bare β-Si3N4(0001), Si atom (bonded to 3 H and Si; 2.1 Å above the adsorbate-free surface's top heavy atom) of intact adsorbed Si2H6, coverage 0.67 per nm² / PBEsol ΔSCF on r2SCAN+rVV10 geometries (remark: not checked against measurements; the surface is metastable, as it has a lower form; at best metastable, as a reacted form is lower) / core-level Si 2p3/2 binding-energy shift (relative to Si bonded to 3 H and Si in gaseous Si2H6) 0.02 eV